gas-phase reaction Zn(acac)2 + H2O → Zn(OH)(acac) + Hacac, acac: acetylacetonato by ωB97M-V//PBE0-D3(BJ) (remark: not checked against measurements) => ΔH_298K for the reaction 94.3 kJ mol⁻¹, reaction Gibbs free energy at 298 K and 1 bar 77 kJ mol⁻¹, reaction Gibbs free energy at 500 K and 1 bar 63 kJ mol⁻¹, reaction Gibbs free energy at 700 K and 1 bar 50 kJ mol⁻¹
gas-phase reaction W(NEtMe)6 → WH(NEtMe)5 + MeN=CHMe by ωB97M(2)//PBE0-D3(BJ) (remark: not checked against measurements) => ΔH_298K for the reaction 128.8 kJ mol⁻¹
gas-phase reaction CoCp2 + Si(OH)4 → Co(OSi(OH)3)Cp + CpH, second reactant: a molecular model of a silanol, in a model with no Si-H; surface modeled: silica by r²SCAN-D4//ωB97X-D3(BJ) (remark: not checked against measurements) => 298 K reaction enthalpy 108.2 kJ mol⁻¹
gas-phase reaction Sc(NMe2)3 → ScH(NMe2)2 + MeN=CH2 by r²SCAN-D4//PBE0-D3(BJ) (remark: not checked against measurements) => ΔH_298K for the reaction 199.0 kJ mol⁻¹